## gallium(III) arsenide (F-43m, no. 216), N substituting for As at the Ga core of a 30° Shockley partial, Burgers vector 1/6⟨112⟩, line along ⟨110⟩, glide plane (111), core structure: glide set, with its core atoms paired along the line, one defect per 16.0 Å of line
r²SCAN results
remark: not checked against measurements
Fermi level above the bulk VBM at which the defect at the core changes between charge states +2 and 0: 0.22 eV

## reaction Ni(CH3N(CH2)CH2CH(CH3)O)(dmap)* → Ni(dmap)* + CH3N(CH2)CH2CH(CH3)O* on Ni(111), dmap: 1-dimethylamino-2-propoxide
RPBE//rev-vdW-DF2 results
remark: this method puts whole depositions too far uphill
ΔE_rxn (species adsorbed separately): -0.49 eV

## theta-aluminium oxide, V_{Al}, Al site, CN = 4 (O), d_avg = 1.77 Å, M = 2 μB (q = -1), 1 μB (q = -2), metastable at q = -1
r²SCAN results
mass-weighted displacement ΔQ between charge states -1 and -2: 1.13 amu^½ Å
ΔR_max between charge states -1 and -2: 0.09 Å

## Sc silicate Sc-O scission by OH⁻ (Sc(OH)2(H2O)-OSi(OH)3 cluster, aqueous phase), hydrolysis reaction, 3 additional explicit waters, etchant concentration 1 mol/L
ωB97M-V/C-PCM//B3LYP-D4 results
remark: this method missed its lab check; the change with temperature is unreliable; the metal has fewer neighbors than in many solids, so may react far more easily than its film; the metal may hold too few waters; ωB97M-V's barriers on metals are below measured ones; forms with a further bridge, which can be much lower, were left out
log10 k (Eyring, per bond, k in s⁻¹, 80 °C, 1 M etchant): 5.6

## SiHCl3 adsorbed on Ni/Si-terminated NiSi(111) precovered with 1.9 dmap per nm², 1.54 nm² cell, dmap: 1-dimethylamino-2-propoxide
optB88-vdW//rev-vdW-DF2 results
remark: the same calculation in rev-vdW-DF2 missed its lab check on clean surfaces; the layer has a lower arrangement that the search missed; the clean surface's cell may differ in width
adsorption energy difference from the bare surface (positive if weaker): -0.05 eV

## the reaction Mo(PhEt)2* → Mo(cyclo[C(CHCH3)CHCHCHCHCH])(PhEt)* + H* on Mo(110) precovered with 4.6 H per nm², 1.75 nm² cell, PhEt: ethylbenzene
RPBE//rev-vdW-DF2 results
remark: the reactant is unbound in this method, so this means little
activation energy from the adsorbed reactant: 0.49 eV

## hydroxylated monoclinic HfO2(-111), with 2.3 terminal OH and 2.3 bridging OH per nm², band of the antisymmetric Hf-O stretch of O bonded to three Hf and Mo (mixed with the Hf-O stretch of OH bonded to two Hf; the higher in wavenumber of 2 such; one mode per cell) at the reacting site after the step O-H* + MoF6 → O-MoF5* + HF, 1.3 nm² cell
r2SCAN+rVV10 results
remark: other bonds also changed, which the equation doesn't show; the product may have lower forms
average length of the bonds undergoing the stretching vibration: 2.231 Å
axial component of the bond's Cartesian interatomic force constant: 2.2 eV/Å²

## Al(C2H5)3* + CuCl* → Al(C2H5)3Cl* + Cu* on Al/Cu-terminated η2-CuAl(001) (b < c < a setting)
r2SCAN+rVV10//rev-vdW-DF2 results
remark: this method puts whole depositions too far uphill
ΔE_rxn (species adsorbed separately): 0.64 eV